First-principles data

At the r2SCAN level, 3C-silicon carbide in F-43m shows an enthalpy of formation of -0.29 eV atom⁻¹. When SiC (F-43m) is measured, the formation enthalpy is -65.3 kJ/mol (cubic, beta, 298.15 K).

At the r2SCAN level, orthorhombic Pd6Th3As5 in Pmmn shows an enthalpy of formation of -0.99 eV atom⁻¹.